Cu10Zn2Sb4S13 in I-42m by DFT (r2SCAN) -> Sb 5p electron count per atom (filled states) 2.7, S 3p electron count per atom (filled states) 4.8, S 3p-band center vs. VBM (occupied states) -4.16 eV